First-principles data

Within PBEsol ΔSCF on r²SCAN geometries, F on O's site next to Si on Zr's site in monoclinic ZrO2 [P21/c] (charge -1, on the O site with 4 Zr at 2.15 to 2.27 Å, atom: Zr with 6 O at 2.01 to 2.22 Å and 1 F at 2.21 Å, 2.2 Å from the defect) (remark: such values missed their lab check, which had only other elements; less sure, as charge may have moved towards the hole) is found to have a ΔBE(Zr 3d) vs. defect-free bulk of -0.45 eV. Within PBEsol ΔSCF on HSE06 geometries, a Zr atom (bonded to 6 O at 2.05 to 2.38 Å; 2.1 Å from the defect's centre; 4.9 Å into the amorphous Hf0.5Zr0.5O2 from the other interface) at an O vacancy (charge -2; 5.6 Å into the amorphous Hf0.5Zr0.5O2 from the interface) in a stack of amorphous Hf0.5Zr0.5O2 on amorphous SiO2 (remark: atoms' shifts narrowly missed their lab check; one small model of the interface; includes a wider rearrangement of the stack) is found to have an E_B − ⟨E_B⟩ for Zr 3d (average taken inside the amorphous Hf0.5Zr0.5O2 without the defect) of -1.89 eV, a Zr 3d core-level shift in the initial-state approximation, relative to the average for atoms inside the amorphous Hf0.5Zr0.5O2 in the absence of the defect of -1.15 eV and a final-state contribution to the Zr 3d core-level shift relative to the mean line inside defect-free amorphous Hf0.5Zr0.5O2 of -0.74 eV. Within HSE06 ΔSCF, a Zr atom (bonded to 7 O at 2.03 to 2.60 Å; 2.4 Å from the defect's centre; 3.9 Å into the amorphous ZrO2 from the interface) at an O vacancy (charge 0; 4.1 Å into the amorphous ZrO2 from the interface) in a stack of amorphous ZrO2 on amorphous Al2O3 (remark: atoms' shifts narrowly missed their lab check; one small model of the interface; includes a wider rearrangement of the stack) is found to have a Zr 3d binding energy shift with respect to the same atom without the defect of -1.63 eV. Within r²SCAN ΔSCF, a Zr atom (bonded to 3 N at 2.21 to 2.26 Å and 1 O at 2.35 Å; 0.2 Å from the defect's centre; in the electrode's outer plane that the polarization points towards) at a Ti vacancy (in the electrode's outer plane that the polarization points towards) in a stack of TiN(111)/o-Hf0.5Zr0.5O2/TiN(111) capacitor (remark: atoms' shifts narrowly missed their lab check; one small model of the interface; atoms move off their sites; the stack's own moments are left out; without the defect, a final state screened by an electron from the metal, up to 1 eV under the poorly screened one) is found to have a Zr 3d binding energy shift with respect to the same atom without the defect of -1.55 eV. Within PBEsol ΔSCF on r²SCAN geometries, the (F_O–Al_Zr) defect complex in ordered Hf0.5Zr0.5O2 [Pc, monoclinic] (polar orthorhombic phase, Hf and Zr in alternate (001) planes, charge -2, on the O site with 2 Zr at 2.04 to 2.16 Å and 1 Hf at 2.13 Å, atom: Zr with 6 O at 2.07 to 2.51 Å and 1 F at 2.47 Å, 2.5 Å from the defect) (remark: such values missed their lab check, which had only other elements) is found to have a ΔBE(Zr 3d) vs. defect-free bulk of -1.90 eV. Within PBEsol ΔSCF on r²SCAN geometries, the (Zr_Hf–Mg_Hf) defect complex in m-hafnium oxide (charge 0, atom: Zr with 7 O at 2.04 to 2.27 Å, part of the defect) (remark: such values missed their lab check, which had only other elements) is found to have a Zr 3d core-level binding energy shift relative to substitutional Zr on the Hf site in charge state 0 of 0.03 eV. A Zr atom (bonded to 5 O at 2.05 to 2.18 Å and 1 N at 2.72 Å; 2.4 Å from the defect's centre; 2.7 Å into the amorphous ZrO2 from the electrode's outer plane) at an O vacancy (1.9 Å into the amorphous ZrO2 from the electrode's outer plane) in a stack of sandwich of non-crystalline ZrO2 between TiN(001) slabs (oxygen content raised by 5.2 atoms per nm²) was studied in PBEsol ΔSCF on r²SCAN geometries (remark: atoms' shifts narrowly missed their lab check; one small model of the interface; a lower structure may be missing; a final state screened by an electron from the metal, up to 1 eV under the poorly screened one; the shift's zero is unsure by a few tenths of an eV), where its Zr 3d XPS peak shift toward higher binding energy relative to the mean line of defect-free a-ZrO2 at 3–5.5 Å from the metal equals -0.21 eV, its initial-state part of the Zr 3d XPS chemical shift, measured from the mean line position 3–5.5 Å away from the metal in amorphous ZrO2 with the defect absent equals 0.48 eV and its Zr 3d ΔBE, final-state part (ref. mean line 3–5.5 Å from the metal in defect-free a-ZrO2) equals -0.69 eV.